La2AsTe(10-10) slab in R-3m, no. 166, film 11.4 angstroms in thickness | HSE12 | work function 3.31 eV
La2AuGe in Fm-3m, (110) surface, 10.5 Å film | DFT-HSE06 | work function 2.94 eV
Pd2InSb(001) slab in P2_1/c, no. 14, film 9.2 angstroms in thickness | DFT-HSE06 | work function 4.42 eV
PtPd8Sn2, thin film exposing the (001) face, ≈12-Å-thick layer with the outermost Pd substituted by Au, indices in the ordered crystal's lattice basis | HSE12s | work function 4.69 eV
CoAuAgSn2(11-20) slab in P3m1, no. 156, film 4.3 angstroms in thickness | DFT (LDA) (remark: doubtful: the cells may differ in a second way, such as a distortion that only some of them made, so their differences needn't come from the stated change) | work function 4.35 eV
WCr(110) slab in Pm-3m, no. 221, film 4.2 angstroms in thickness | HSE12 | work function 4.85 eV
TiRuRhZn(110) slab in F-43m, no. 216, film 10.6 angstroms in thickness | DFT-r2SCAN | work function 4.55 eV
CuIn5 in I4/mcm, (100) surface, 7.0 Å film | WC | work function 3.90 eV
TiV2Mo, (110) film, about 9 Å thick, with Hf for the outermost Ti | DFT-HSE06 | work function 4.45 eV
Pd5Ni(101) slab in P4/mmm, no. 123, film 5.3 angstroms in thickness | WC | work function 4.95 eV
NiAu2Zn2(001) slab in C2/m, no. 12, film 5.3 angstroms in thickness | DFT-PBEsol | work function 4.43 eV
SrLa2(10-11) slab in P-3m1, no. 164, film 18.6 angstroms in thickness | r2SCAN+D4 | work function 2.63 eV
Pt4Zn3Ga(100) slab in I4/mmm, no. 139, film 10.0 angstroms in thickness | DFT-HSE06 | work function 4.62 eV
ordered TiGe0.5Si1.5(110) slab in Pmm2, no. 25, film 6.7 angstroms in thickness | r2SCAN+D3(BJ)+SOC | work function 3.90 eV
Pd3Au3Cu2(100) slab in Immm, no. 71, film 7.8 angstroms in thickness | vdW-DF3-opt2 | work function 5.37 eV
ordered Hf0.8Ti0.2Zn(101) slab in P4/mmm, no. 123, film 9.5 angstroms in thickness | DFT-PBEsol | work function 4.08 eV
SnMoSe4 in Cm, no. 8, ultrathin sheet, 1L | r2SCAN+rVV10 | work function 5.59 eV
V4Cr5(100) slab in I4/mmm, no. 139, film 8.6 angstroms in thickness | DFT-PBEsol | work function 4.08 eV
Ta3Ge2 in P4/mbm, (100) surface, 6.8 Å film | HSE03 | work function 4.48 eV
Al2S3 (dialuminum trisulfide), Sn substituting for Al (SnAl) (6-fold site) in a sheet, on 1 of 8 sublattice sites | DFT-HSE06 (remark: doubtful) | work function 5.06 eV
V3Fe2(110) slab in P4/mmm, no. 123, film 8.1 angstroms in thickness | DFT-r2SCAN (remark: doubtful) | work function 4.51 eV
Au3Cu2Ge(110) slab in P4/mmm, no. 123, film 4.4 angstroms in thickness | r2SCAN+SOC | work function 4.74 eV
L12 Fe3Ni(111) slab, film 6.0 angstroms in thickness | DFT-PBEsol | work function 5.06 eV
Ta2WMo6(001) slab in C2/m, no. 12, film 9.8 angstroms in thickness | r2SCAN+SOC | work function 3.77 eV